First-principles data

When breakdown of BHN(CH3)2 already adsorbed on molybdenum (321) into N(CH3)2* and BH* is calculated with optB88-vdW//rev-vdW-DF2 (remark: not checked against measurements), the ΔE of reaction with adsorbates at infinite separation is -0.30 eV.